DFT results

Within TASK on r2SCAN geometries, Y-doped cubic SrTiO3 (Pm-3m) with 12.5% of the Sr sites substituted (2.1×10²¹ cm⁻³) (periodic array of neutral dopants, at the undoped r2SCAN lattice, no spin-orbit coupling) (remark: not checked against measurements; forms that distort the whole host were lower) is found to have an energy shift of the top of the valence band on doping, with the cores of the host atoms lined up of -0.109 eV, a Bloch character retained by the valence band edge of 98 %, a proportion of the VBM wavefunction residing on Y of 0.2 %, a dopant-induced CB edge shift (host-core reference) of 0.125 eV, an unfolded spectral weight of the conduction band minimum of 99 % and an atom-projected weight of Y at the conduction band edge EC of 0.9 %.